Calculated properties

L12 PdCu3 in Pm-3m by r²SCAN => square root of the per-axis mean-square displacement (MSD) of Pd at 298 K 0.073 Å, square root of the per-axis mean-square displacement (MSD) of Cu at 298 K 0.083 Å
Sr2NBr in R-3m by r²SCAN => frequency of the strongest IR mode 245 cm-1, IR intensity of the most intense mode 1824 km/mol, total intensity of the IR-active modes 2407 km/mol, maximum polar-mode LO frequency ω_LO 439 cm-1
Zn2SnSiN4 in I-4 by r²SCAN (remark: signs depend on the cell's orientation) => electronic contribution to the Pockels coefficient r51 0.61 pm/V, electronic contribution to the Pockels coefficient r13 0.61 pm/V, electronic contribution to the Pockels coefficient r41 0.40 pm/V, electronic contribution to the Pockels coefficient r63 0.40 pm/V
Mg3GeTe4 in I-42m by r²SCAN => powder d_eff 4.09 pm/V, largest second-harmonic generation d coefficient for all-parallel polarisations 5.59 pm/V, Miller's delta 0.024 pm/V